DFT results

rev-vdW-DF2 run on trigonal Ge2SbAlSe5 (P3m1, no. 156), (0001)-plane biaxial strain: +0.8% finished: (0001) out-of-plane strain = -0.712 %
DFT (PBE) run on GdYO2 (R3m), +1% biaxial strain in the (0001) plane finished: (0001) out-of-plane strain = -0.637 %
DFT (PBE) run on hexagonal zinc telluride (P63mc, no. 186), (0001)-plane biaxial strain: +0.5% finished: (0001) out-of-plane strain = -0.254 %
DFT (PBE) run on delta-tungsten monocarbide, (0001)-plane biaxial strain: -3% finished: (0001) out-of-plane strain = 1.156 %
DFT (PBEsol) run on hexagonal diplatinum silicide (Pt2Si) (P-62m, no. 189), (0001)-plane biaxial strain: -1.5% finished: (0001) out-of-plane strain = 2.444 %
DFT (PBE) run on hexagonal Ga3Mn6MgAs3 (P-6m2, no. 187), (0001)-plane biaxial strain: +0.8% finished: (0001) out-of-plane strain = -0.330 %
DFT-LDA run on rhombohedral TiZr6N7 (R-3m, no. 166), (0001)-plane biaxial strain: +1% finished: (0001) out-of-plane strain = -0.871 %
DFT (PBEsol) run on trigonal TiWCN (P-3m1, no. 164), (0001)-plane biaxial strain: +0.75% finished: (0001) out-of-plane strain = -0.545 %
PBE+D3(BJ) run on trigonal ordered MoS0.25Se1.75 (P3m1, no. 156), (0001)-plane biaxial strain: +0.5% finished: (0001) out-of-plane strain = -0.195 %
DFT (PBE) run on trigonal aluminium antimonate (AlSbO4) (P3121, no. 152), (0001)-plane biaxial strain: +3% finished: (0001) out-of-plane strain = -1.195 %
PBE+D3(BJ) run on WVS2Se2 (P3m1), +2% biaxial strain in the (0001) plane finished: (0001) out-of-plane strain = -0.746 %
DFT (PBEsol) run on grattarolaite (Fe3PO7) (R3m), -2.25% biaxial strain in the (0001) plane (remark: not the ground state) finished: (0001) out-of-plane strain = 2.278 %
DFT (r2SCAN) run on AuCuSn2 (R3), -1% biaxial strain in the (0001) plane finished: (0001) out-of-plane strain = 0.712 %
DFT (PBE) run on delta′-niobium(III) nitride, (0001)-plane biaxial strain: +1.6% finished: (0001) out-of-plane strain = -0.789 %
DFT-LDA run on rhombohedral ordered In0.5Ga0.5P0.5As0.5 (R3m, no. 160), (0001)-plane biaxial strain: +1.5% finished: (0001) out-of-plane strain = -0.809 %
DFT (PBEsol) run on α-trisilicon tetranitride, (0001)-plane biaxial strain: -1% finished: (0001) out-of-plane strain = 0.610 %